Calculated properties

When a thin (11-20)-oriented layer of ordered Mg0.5Zn0.5Se (approximately 10 Å thick) is calculated with DFT (PBEsol), the ionization potential (IP) is 5.96 eV.
We ran DFT-LDA on a sheet of 3R-MoS2 [R3m] (2 layers) and found that its hole eff. mass (directional harmonic avg.) is 0.882 m_e.
When Ag2 Mg1 [No. 71] is calculated with DFT-LDA, the density of states within about 0.2 eV of the Fermi energy is 0.294 states/eV per atom, the avg. Fermi velocity v_F is 12.32 10⁵ m/s, the Voigt–Reuss–Hill shear modulus is 27.80 GPa, the Young's modulus (Voigt–Reuss–Hill average) is 76.23 GPa, the Hill-averaged Poisson ratio is 0.371 and the aggregate compressional wave velocity V_P is 4.115 km s⁻¹.
We ran PET-OMat-S (machine-learned potential) on a neutral vacant germanium site (Vac_Ge) (5-fold site) in Ge3 Hf3 N8 [No. 44] (pure-element reservoirs, 28-atom supercell) and found that its defect formation enthalpy ΔH_f is 3.19 eV.
When As substituting for Ge in Si2CGe [R3m] (1 in 7) is calculated with DFT (PBEsol), the density of states within about 0.4 eV of the Fermi energy is 0.222 states/eV per atom.
When a (100)-oriented ThCr2Si2-type LaIr2Si2 surface (6.2 Å thick) is calculated with vdW-DF-cx (remark: doubtful: it includes the strain energy of another functional's geometry), the γ_surf is 2.27 J m-2.
We ran DFT (PBE) on a (100) film of Ru2GeSi (about 10 Å thick) and found that its lattice parameter a is 4.816 Å, its lattice parameter b is 4.825 Å, its average nearest-neighbor distance ⟨d_NN⟩ is 2.451 Å and its thickness between the outermost atoms is 8.150 Å.
When ordered Cs0.5K0.5HF2 [No. 97] is calculated with RPBE (remark: doubtful), the hole eff. mass (directional harmonic avg.) is 5.001 m_e.
We ran DFT (PBEsol) on Pd1 Pt1 Se4 [No. 14] and found that its ΔE_f is -0.27 eV/atom.
When Ge1 Hf4 O12 Zr1 [No. 23] is calculated with r2SCAN meta-GGA, the mass per unit volume is 4.346 g cm⁻³, the average nearest-neighbor distance ⟨d_NN⟩ is 1.881 Å, the lattice parameter a is 6.005 Å, the lattice parameter b is 10.38 Å, the unit-cell parameter c is 13.12 Å and the mean interatomic distance between germanium and its 4 nearest neighbouring atoms is 1.741 Å.
When the (11-20) surface of InGa2Sb2As [P3m1] (8.6 Å film) is calculated with DFT (PBEsol), the electron affinity is 4.01 eV.
We ran DFT (PBEsol) on neutral interstitial indium (In_i) in copper indium sulfide [No. 194] (pure-element reservoirs, 32-atom supercell) (remark: doubtful) and found that its defect formation enthalpy ΔH_f is 0.11 eV.
When a carbon dopant on a boron site (C_B) (site 1 of 2) in β-molybdenum diboride [No. 166] (1/16 substitution) is calculated with DFT (PBEsol), the lattice parameter a is 2.987 Å, the unit-cell parameter c is 20.85 Å, the avg. dopant–NN distance (3 neighbors) is 1.778 Å and the change in average atomic volume is -0.803 %.
We ran WC on BZO [No. 123] ((001) biaxial strain, ε_∥ = +1.5%) and found that its calculated width of the largest electronic gap close to E_F is 2.861 eV and its calculated energy of the lowest unoccupied state relative to the highest occupied state is 2.861 eV. In the lab, unstrained BaZrO3 (cubic perovskite, Pm-3m) shows a band gap of 5.3 eV.
We ran r2SCAN meta-GGA on a (100)-oriented Ca1 Pd2 Si2 surface [No. 139] (8.3 Å thick) (remark: doubtful: it includes the strain energy of another functional's geometry) and found that its γ_surf is 1.27 J m-2.
We ran DFT-LDA on a (10-10)-oriented B1 C1 Nb2 Ta2 surface [No. 164] (5.4 Å thick) and found that its density of states within about 0.2 eV of the Fermi energy is 0.761 states/eV per atom.
We ran HSE06@PBE on a (10-10)-oriented Al5 In1 N6 surface [No. 157] (4.8 Å thick) and found that its ionization potential (IP) is 6.45 eV.
We ran DFT (PBE) on a (11-20)-oriented In1 P2 Tl1 surface [No. 160] (4.3 Å thick) and found that its ionization potential (IP) is 5.27 eV.
When sodium hydride [No. 225] is calculated with DFT (PBEsol), the calculated band gap is 3.61 eV.
When Cl2 I1 Li3 [No. 139] is calculated with PBE0@PBE, the calculated smallest valence-to-conduction band gap at the same k-point is 6.705 eV.
We ran DFT (PBEsol) on a (010)-oriented Cu1 In1 S1 Se1 surface [No. 9] (4.0 Å thick) and found that its ionization potential (IP) is 5.41 eV.
When a (010)-oriented ordered Cd0.5Zn0.5O surface [No. 26] (12.1 Å thick) is calculated with DFT-LDA, the calculated band gap is 0.55 eV.
When the (110) surface of TiMo4 [I4/m] (5.0 Å film) is calculated with DFT-LDA, the density of states within about 0.2 eV of the Fermi energy is 0.971 states/eV per atom.
We ran DFT (PBE) on a neutral vacant tungsten site (Vac_W) in a sheet of S1 Se1 W1 (36-atom host supercell) (remark: doubtful) and found that its ionization potential (IP) is 4.85 eV.
We ran r2SCAN meta-GGA on Ir1 Ru5 [No. 155] and found that its lattice parameter a is 4.701 Å and its unit-cell parameter c is 12.85 Å.
When a (10-10)-oriented hcp ruthenium metal surface [No. 194] (9.3 Å thick) is calculated with r2SCAN meta-GGA (remark: doubtful: it includes the strain energy of another functional's geometry), the γ_surf is 3.20 J m-2.
We ran DFT-LDA on a (0001)-oriented C40 tantalum disilicide surface [No. 181] (8.7 Å thick) and found that its work function φ is 4.42 eV. Experimentally, TaSi2 (P6222) has a work function of 4.71 eV (298 K).
When neutral interstitial barium (Ba_i) in Ba3 Si4 [No. 136] (Ba-rich limit, 28-atom supercell) is calculated with DFT (PBE) (remark: doubtful: it includes the strain energy of another functional's geometry), the defect formation enthalpy ΔH_f is 2.26 eV.
When Ga3PAs2 [Imm2] is calculated with DFT-LDA (remark: doubtful: it includes the strain energy of another functional's geometry), the ΔE_f is -0.32 eV/atom.
We ran DFT (PBE) on the (110) surface of YSc4N5 [C2/m] (9.1 Å film) and found that its electron affinity is 2.81 eV.
When a (110)-oriented Br1 Cs1 F1 surface [No. 139] (9.1 Å thick) is calculated with DFT (PBEsol), the ionization potential (IP) is 5.70 eV.
When InAl3O6 [Cm] is calculated with DFT (PBEsol), the electron band mass is 0.34 m_e.